Compound	System	Theory	Remark	Log10 of the uptake rate on Mo(110) over that on bare HfO2 (400 °C)	Log10 of the uptake rate on Mo(110) over that on bare HfO2 (550 °C)
bare Mo(110) versus bare amorphous HfO2	initial uptake of MoCl5 after the inhibitor aniline (100 Pa; a full layer wherever it stays), precursor at 10 Pa	transition-state theory on rev-vdW-DF2//r²SCAN+rVV10 (no better than guessing on published processes)	this method missed its lab check on sticking probabilities; first steps on ideal surfaces, not a film's selectivity; one patch of a glass that a learned potential made; this approach missed its lab check on selectivity; uptake on bare HfO2 may be too high	-3.4	-3.6